First-principles data

[PBE0-D3(BJ)] gas-phase reaction AsMe2(iBu) → AsMe2 + iBu: d_reactant(As-C), leaving ligand = 1.974 angstrom, total Mayer-Wiberg bond order to the leaving ligand = 0.95, relaxed bond force constant k_relaxed for the bond that dissociates = 235 N/m, Bader charge of the leaving ligand in the reactant = -0.28 e, unrelaxed electronic dissociation energy = 302 kJ mol⁻¹
[PBE0-D3(BJ)] gas-phase reaction AsMe2(vinyl) → AsMe2 + vinyl: d_reactant(As-C), leaving ligand = 1.940 angstrom, total Mayer-Wiberg bond order to the leaving ligand = 0.96, relaxed bond force constant k_relaxed for the bond that dissociates = 267 N/m, Bader charge of the leaving ligand in the reactant = -0.35 e, unrelaxed electronic dissociation energy = 331 kJ mol⁻¹